First-principles data

With r²SCAN+rVV10, we obtain for the (010) surface plane of Y3Sc7 [C2/m, No. 12] (thickness t = 7.0 Å) a surface energy σ of 1.25 J m-2. With DFT-HSE06, we obtain for the (11-20) surface of Cs2NaMnH6 [P-3m1] (9.3 Å film) a highest spin moment of any atom of 1.787 μ_B. With DFT-r2SCAN, we obtain for the (010) surface of RuBiSb [P21/c] (10.2 Å film) a surface energy σ of 1.04 J m-2. With SevenNet-l3i5 (machine-learned potential), we obtain for Sr2SnO4 [P42/ncm, No. 138] a ΔEf of -2.39 eV per atom. Calculations on CuAgAl2STe3 [P1, No. 1] with DFT-r2SCAN yield a density of 5.039 g cm⁻³, a mean nearest-neighbour (NN) spacing of 2.448 angstrom, an a of 5.991 angstrom, a lattice parameter b of 6.032 angstrom, a c of 7.156 angstrom and an average distance between Cu and its 4 nearest neighbours of 2.543 angstrom. With DFT-r2SCAN, we obtain for the (11-20) surface of RbK5P2 [P3m1] (5.7 Å film) a surface energy σ of 0.19 J m-2. With DFT-HSE06, we obtain for Rh_{Si} in eta-Fe5Si3 (with 16.7% rhodium) a DOS within ~0.4 eV of EF of 0.291 states/eV per atom, an electron spin polarization in an energy window around EF of -31.51 %, a total spin moment per cell of 27.88 μ_B and a highest spin moment of any atom of 3.249 μ_B. With DFT-r2SCAN, we obtain for the (100) surface plane of ordered InP0.2As0.4Sb0.4 [I-4m2, No. 119] (thickness t = 4.4 Å) a mean nearest-neighbour (NN) spacing of 2.632 angstrom, a film thickness (nucleus to nucleus) of 3.558 angstrom and a minimum atomic pair distance r_min of 2.483 angstrom. With DFT-PBEsol, we obtain for Sb substituting for Te (next to 4 Cd) in MgCd5S4Te2 [P3m1] (1 in 8) a ΔE_sub of 1.21 eV. With r²SCAN+D3(BJ), we obtain for neutral v_{S} (site 1 of 6) in HfZrPtS6 [P3m1, No. 156] (36 atoms per supercell) a mean outward NN displacement Δr around the defect of 0.061 angstrom and a max. displacement of host atoms of 0.061 angstrom. Calculations on the (110) surface of MnAl [Pm-3m] (10.3 Å film) with DFT-HSE06 yield a net magnetization of 1.91 Bohr magnetons per atom. Calculations on a sheet of Hf3TiS3Se5 [Pm] (2 layers) with TM yield a CBM depth below vacuum of 5.33 eV. With DFT (LDA), we obtain for Sr3Al11 [Immm, No. 71] a DOS within ~0.4 eV of EF of 0.399 states/eV per atom. Calculations on Ag_{Cu} in ScCuGa2 [Cmcm, No. 63] (substituted fraction x = 1/8) with DFT-PBEsol yield a ΔE_sub of 0.40 eV. Calculations on neutral Y_{Mg} in Mg3Y3PtGa2 [P31m, No. 157] (27-atom simulation cell, with respect to the elemental phases) with PET-OMat-S (machine-learned potential) yield a formation energy of 0.19 eV. With DFT-r2SCAN, we obtain for N_{O} in Ba2LaIrO6 [R-3, No. 148] (substituted fraction x = 1/18) a ΔE_sub of 3.84 eV.